crystal  symmetry  case  method  result
mercury zinc telluride (HgZn2Te3)  Cc  H at an interstitial site (H_i)  the study of a defect (r2SCAN+rVV10, against HSE06's band edges)  defect formation energy E_f (EF at midgap, most favorable chemical potentials) 1.85 eV
AlSiCN  Pmn21  Cu at an interstitial site (Cu_i)  the study of a defect (r2SCAN, against HSE06's band edges, with one trapped carrier's self-interaction removed)  defect formation energy E_f (EF at midgap, most favorable chemical potentials) 5.19 eV; mid-gap formation enthalpy ΔHf of the Cu interstitial (Δμ_Cu = 0 relative to the element) 5.19 eV
Ca3SiO  R-3m  interstitial H  the study of a defect (r2SCAN, against HSE06's band edges)  defect formation energy E_f (EF at midgap, most favorable chemical potentials) 0.99 eV
c-indium oxide  -  Fe atom occupying an In lattice site (Fe_In)  the study of a defect (r2SCAN, against HSE06's band edges)  defect formation energy E_f (EF at midgap, most favorable chemical potentials) 0.61 eV
RbNi2AlO6  R-3  Co on Ni's site  the study of a defect (r2SCAN, against HSE06's band edges)  defect formation energy E_f (EF at midgap, most favorable chemical potentials) 0.65 eV
YBi2Cu3O3Se3  Pmmn  interstitial H  the study of a defect (r2SCAN, against HSE06's band edges)  defect formation energy E_f (EF at midgap, most favorable chemical potentials) 1.92 eV
ordered Ga0.2Al0.8P  Cmc21  H at an interstitial site (H_i)  the study of a defect (r2SCAN+rVV10, against HSE06's band edges)  defect formation energy E_f (EF at midgap, most favorable chemical potentials) 2.07 eV
Sc3O4F  Pnma  H at an interstitial site (H_i)  the study of a defect (r2SCAN, against HSE06's band edges)  defect formation energy E_f (EF at midgap, most favorable chemical potentials) 0.69 eV
Sr3SbBr3  Pm-3m  Se atom occupying a Br lattice site (Se_Br)  the study of a defect (r2SCAN, against HSE06's band edges, with one trapped carrier's self-interaction removed)  defect formation energy E_f (EF at midgap, most favorable chemical potentials) 0.80 eV
B3AsP2  Cmc21  interstitial H  the study of a defect (r2SCAN, against HSE06's band edges)  defect formation energy E_f (EF at midgap, most favorable chemical potentials) 3.08 eV
Ga2SeS  R3m  interstitial H  the study of a defect (r2SCAN+rVV10, against HSE06's band edges)  defect formation energy E_f (EF at midgap, most favorable chemical potentials) 1.69 eV
ordered BSe0.5S0.5  R3m  H at an interstitial site (H_i)  the study of a defect (r2SCAN+rVV10, against HSE06's band edges)  defect formation energy E_f (EF at midgap, most favorable chemical potentials) 2.46 eV
aluminum titanium tantalum oxide (AlTiTaO6)  P42nm  F at an interstitial site (F_i)  the study of a defect (r2SCAN, against HSE06's band edges)  defect formation energy E_f (EF at midgap, most favorable chemical potentials) 3.16 eV; mid-gap formation enthalpy ΔHf of the F interstitial (Δμ_F = 0 relative to the element) 0.26 eV
La2MgGeO6  R-3  interstitial Ru  the study of a defect (r2SCAN, against HSE06's band edges)  defect formation energy E_f (EF at midgap, most favorable chemical potentials) 6.32 eV; mid-gap formation enthalpy ΔHf of the Ru interstitial (Δμ_Ru = 0 relative to the element) 6.32 eV
monocalcium aluminate (CaAl2O4)  P21/m  Na at an interstitial site (Na_i)  the study of a defect (r2SCAN, against HSE06's band edges, with one trapped carrier's self-interaction removed)  defect formation energy E_f (EF at midgap, most favorable chemical potentials) -0.07 eV; mid-gap formation enthalpy ΔHf of the Na interstitial (Δμ_Na = 0 relative to the element) -0.26 eV
SbSe2  Cmc21  H at an interstitial site (H_i)  the study of a defect (r2SCAN+rVV10, against HSE06's band edges)  defect formation energy E_f (EF at midgap, most favorable chemical potentials) 1.05 eV
Al4P2I3Br3  I-4  Te atom occupying an I lattice site (Te_I)  the study of a defect (r2SCAN, against HSE06's band edges)  defect formation energy E_f (EF at midgap, most favorable chemical potentials) 0.69 eV
ordered Mg0.5Hg0.5O  R-3m  Li atom occupying a Mg lattice site (Li_Mg)  the study of a defect (r2SCAN, against HSE06's band edges, with one trapped carrier's self-interaction removed)  defect formation energy E_f (EF at midgap, most favorable chemical potentials) 1.51 eV
chalcopyrite magnesium silicon arsenide  -  Li atom occupying a Mg lattice site (Li_Mg)  the study of a defect (r2SCAN, against HSE06's band edges, with one trapped carrier's self-interaction removed)  defect formation energy E_f (EF at midgap, most favorable chemical potentials) 0.34 eV
AuPO3  C2/c  H at an interstitial site (H_i)  the study of a defect (r2SCAN+rVV10, against HSE06's band edges)  defect formation energy E_f (EF at midgap, most favorable chemical potentials) 1.59 eV
silver(II) oxide (AgO)  I41/a  H at an interstitial site (H_i)  the study of a defect (r2SCAN, against HSE06's band edges)  defect formation energy E_f (EF at midgap, most favorable chemical potentials) 0.44 eV
cesium lanthanum zinc telluride (CsLaZnTe3)  Cmcm  Na atom occupying a Zn lattice site (Na_Zn)  the study of a defect (r2SCAN, against HSE06's band edges, with one trapped carrier's self-interaction removed)  defect formation energy E_f (EF at midgap, most favorable chemical potentials) 0.09 eV
lithium protactinium selenide (Li3PaSe4)  P2/c  As atom occupying a Se lattice site (As_Se)  the study of a defect (r2SCAN, against HSE06's band edges)  defect formation energy E_f (EF at midgap, most favorable chemical potentials) 1.10 eV
CuAu-I Ga0.5Al0.5As  -  Be atom occupying an Al lattice site (Be_Al)  the study of a defect (r2SCAN, against HSE06's band edges)  defect formation energy E_f (EF at midgap, most favorable chemical potentials) -0.13 eV